In5NP3As (space group Cm), (010) surface, 4.0 Å film
functional: MS1
electron affinity χ: 3.57 eV

SrHOBr (space group P63mc), (11-20) surface, 6.2 Å film
functional: WC
electron affinity χ: 1.11 eV

MgHfNi2Bi2 (space group I-42d), (110) surface, 4.4 Å film
functional: DFT (PBEsol)
electron affinity χ: 3.87 eV

CuIn2AsSe2 (space group I-4m2), (100) surface, 4.2 Å film
functional: GAM
electron affinity χ: 4.11 eV

strontium indium aluminum germanide SrInAlGe<sub>2</sub> (space group P3m1, No. 156), (11-20) slab, 8.7 Å film
functional: HSE06 hybrid DFT
electron affinity χ: 3.37 eV

Sn<sub>2</sub>Pb<sub>3</sub>S<sub>4</sub>Se (space group I4mm, No. 107), (110) slab, 11.7 Å film
functional: HSE06 hybrid DFT
electron affinity χ: 3.03 eV

TlCNS (space group Pbcm, No. 57), (010) slab, 13.3 Å film
functional: DFT (PBEsol)
electron affinity χ: 3.84 eV

copper cobalt bromide Cu<sub>2</sub>CoBr<sub>4</sub> (space group I-42m, No. 121), (101) slab, 4.9 Å film
functional: HISS
electron affinity χ: 3.34 eV

gadolinium trifluoride (GdF<sub>3</sub>) (space group Pnma, No. 62), (100) slab, 9.8 Å film
functional: HSEsol
electron affinity χ: 1.37 eV

TiCsO<sub>6</sub>I (space group P312, No. 149), (11-20) slab, 10.4 Å film
functional: r2SCAN meta-GGA
electron affinity χ: 5.17 eV

magnesium silver chloride MgAgCl<sub>3</sub> (space group P-31m, No. 162), (10-10) slab, 11.4 Å film
functional: N12
electron affinity χ: 3.93 eV

hafnium tin sulfide HfSn<sub>2</sub>S<sub>6</sub> (space group C2/m, No. 12), sheet, 2 layers
functional: rev-vdW-DF2
electron affinity χ: 5.85 eV

AsSe<sub>2</sub> (space group C2/m, No. 12), sheet, 1 layer
functional: optB88-vdW
electron affinity χ: 4.26 eV

cadmium(II) chloride (CdCl<sub>2</sub>) (space group R-3m, No. 166), sheet, 3 layers
functional: DFT-LDA
electron affinity χ: 4.16 eV

rubidium hexafluorobismuthate (RbBiF<sub>6</sub>) (space group R-3, No. 148), (11-20) slab, 11.7 Å film
functional: DFT (PBEsol)
electron affinity χ: 6.58 eV

cesium lithium cadmium oxide CsLiCdO<sub>2</sub> (space group P-1, No. 2), (010) slab, 16.9 Å film
functional: r2SCAN+D4
electron affinity χ: 1.97 eV